First-principles data

Task: estimate the DFT (r2SCAN) result for interstitial Cu in luzonite Ga3AlAs4 in P-43m (an ordered alloy) (remark: the guest may have taken a host atom's site).
Answer: Bader charge on Cu for defect charge state q = -1 0.16 e

Task: estimate the DFT (r2SCAN) result for a substitutional Cu impurity at the Hf site (Cu_Hf) in HZO in Cmmm (remark: this charge state isn't settled).
Answer: Bader charge on Cu for defect charge state q = +3 1.49 e and Bader charge on Cu for defect charge state q = +2 1.49 e

Q: What does r²SCAN+rVV10 give for a top Cu atom (originally bonded to 4 Cl) carrying 2 PEt3 on CuCl2(001) (1.67 nm² cell) (remark: a lower magnetic state may exist; a state may be metastable; a structure isn't fully relaxed; another spin state is close in energy; includes a change of distant moments; its electronic state is in doubt)?
A: The atoms-in-molecules (AIM) Bader charge of Cu is 0.68 e, the total Bader charge on the ligands is 0.76 e, the outward displacement of the Cu atom is 2.90 Å, the shortest Cu–surface bond length is 2.35 Å and the number of remaining Cu–surface bonds is 2.

Task: estimate the r²SCAN+rVV10 result for a top Cu atom (originally bonded to 3 Cl) carrying 2 SMe2 on CuCl surface with (110) orientation (1.60 nm² surface cell) (remark: the whole slab distorted, so it may not be the real surface).
Answer: atoms-in-molecules (AIM) Bader charge of Cu 0.58 e, total Bader charge on the ligands 0.28 e, outward displacement of the Cu atom 1.80 Å, shortest Cu–surface bond length 2.38 Å and number of remaining Cu–surface bonds 2